Computed values

| crystal | space group | method | volume [Å³ per atom] |
|---|---|---|---|
| OSSe₆Si₄ | Cm | MACE-MPA-0+D3(BJ) (machine-learned potential) | 26.8 |
| ordered Mg₀.₇₅Hg₀.₂₅Se₀.₅Te₀.₅ | Amm2 | GGA-PBEsol | 30.1 |